Computed values

## reaction HI* → H* + I* on Mo(110) precovered with 2.3 acac per nm², 1.75 nm² cell, acac: acetylacetonate
rev-vdW-DF2 results
remark: this method missed its lab check on clean surfaces' barriers; the layer has a lower arrangement that the search missed; the clean surface was searched harder than the layer; the saddle is mainly another motion than the bond's breaking; the clean surface's cell may differ in width; the clean surface's value is doubtful
energy of the transition state less that on the clean surface, both relative to the gas: 0.85 eV

## SiH2I2* dissociation into SiHI2* and H* on Si-terminated NiSi2(111) with 15.6 preadsorbed Ni atoms per nm², 1.15 nm² cell
RPBE//rev-vdW-DF2 results
remark: it binds differently on the clean surface
energy of the transition state less that on the clean surface, both relative to the gas: -2.22 eV

## reaction Sc(acac)3* → Sc(CH3C(O)CHC(CH2)O)(acac)2* + H* on Al/Sc-terminated Al3Sc(111) precovered with 10.3 Sc per nm², 2.03 nm² cell, acac: acetylacetonate
RPBE//rev-vdW-DF2 results
remark: the surface itself rearranges; it binds differently on the clean surface
energy of the transition state less that on the clean surface, both relative to the gas: -7.58 eV

## the reaction Rh(acac)(cod)* → Rh(cyclo[CH2CH2CHCHCH2CHCHCH])(acac)* + H* on Rh(211) precovered with 11.2 B per nm², 1.78 nm² cell, acac: acetylacetonate, cod: 1,5-cyclooctadiene
RPBE//rev-vdW-DF2 results
remark: the barrier may be far too high, as the path may not begin at the reactant's lowest pose; the clean surface was searched harder than the layer; it binds differently on the clean surface
energy of the transition state less that on the clean surface, both relative to the gas: 1.25 eV

## HCOOH* → HCOO* + H* on Ir(211) precovered with 1.6 hfac nm⁻², 1.82 nm² cell, hfac: hexafluoroacetylacetonate
optB88-vdW//rev-vdW-DF2 results
remark: the same calculation in rev-vdW-DF2 missed its lab check on clean surfaces' barriers; the clean surface's cell may differ in width
energy of the transition state less that on the clean surface, both relative to the gas: -0.17 eV

## SiH2Cl2* → SiHCl2* + H* on Si-terminated TaSi2(10-12) with 11.8 Si/nm² preadsorbed, 1.53 nm² cell
r2SCAN+rVV10//rev-vdW-DF2 results
remark: the same calculation in rev-vdW-DF2 missed its lab check on clean surfaces' barriers; it binds differently on the clean surface
energy of the transition state less that on the clean surface, both relative to the gas: 1.15 eV

## loss of one CH3CH(CH2)CH3 ligand from adsorbed Al(CH3CH(CH2)CH3)3 to give adsorbed Al(CH3CH(CH2)CH3)2 and adsorbed CH3CH(CH2)CH3 on Al/Ni-terminated NiAl(110) carrying 1.8 CH2CHCH2 per nm², 1.64 nm² cell
RPBE//rev-vdW-DF2 results
remark: the barrier may be too high, as the path starts above the reactants' lowest state; the saddle has no imaginary mode on a rigid slab; the layer rearranges into a higher form than its reference, and a lower one may exist; the clean surface's value is doubtful
energy of the transition state less that on the clean surface, both relative to the gas: 0.53 eV

## reaction Ni(dmap)2* → Ni(dmap)* + dmap* on Ni/Si-terminated NiSi(111) precovered with 2.6 N(CH3)2 per nm², 1.54 nm² cell, dmap: 1-dimethylamino-2-propoxide
optB88-vdW//rev-vdW-DF2 results
remark: the same calculation in rev-vdW-DF2 missed its lab check on clean surfaces' barriers; the layer rearranges into a higher form than its reference, and a lower one may exist; the clean surface was searched harder than the layer
energy of the transition state less that on the clean surface, both relative to the gas: 1.85 eV